First-principles data

Within PBEsol ΔSCF on r2SCAN+rVV10 geometries, a surface Ru atom (bonded to 2 H and 9 Ru; level with the adsorbate-free surface's top heavy atom) beside intact adsorbed Hf(NMe2)4 on Ru(0001) with one fcc-bound H atom per top-layer Ru atom (θ = 0.99 nm⁻²) (remark: its lab check passed, but had no case like this; partly dissociated, with a bond stretched by over 18%; a bond of the surface opens) is found to have a binding energy of the Ru 3d5/2 photoemission line (zero at the Fermi level, calibrated using one measured line) of 279.71 eV and a Ru 3d5/2 core-level shift with respect to the substrate line of -0.28 eV.

A surface Ru atom (bonded to 6 Al and 4 Ru, and to Si of the adsorbate; level with the adsorbate-free surface's top heavy atom) beside reacted SiF4 (split into F3Si (on Ru) and F (on Al and Ru)) on pristine RuAl(110) (θ = 1.00 nm⁻²) was studied in PBEsol ΔSCF on r2SCAN+rVV10 geometries (remark: its lab check passed, but had no case like this; its calibration, in a metal, may not carry over; other products may be lower), where its binding energy of the Ru 3d5/2 photoemission line (zero at the Fermi level, calibrated using one measured line) equals 278.88 eV.